a free-standing (001) film of 6 cation layers cut from polar orthorhombic (Pca21) ZrO2, polar axis c, with 1 × (O replaced by N on the positive face and O replaced by F on the negative face) per 27 Å² cell by r2SCAN+rVV10 (remark: not checked against measurements; the k-mesh can miss a band edge) -> surface ionization energy at the positive end of the polarization 7.46 eV, VBM depth below the vacuum level of the negative polar face 6.95 eV, EA of the positively polarized surface 4.09 eV, electron affinity χ of the negatively poled surface 3.58 eV, computed VBM–CBM gap (counting any surface states) 3.37 eV
N2H4* → 2 NH2* on Cp-precovered Ru(0001) (1.3 Cp/nm²), 1.59 nm² cell by RPBE//rev-vdW-DF2 -> forward activation barrier from the adsorbed reactant 0.43 eV, activation energy of the reverse reaction from the separately adsorbed products 2.12 eV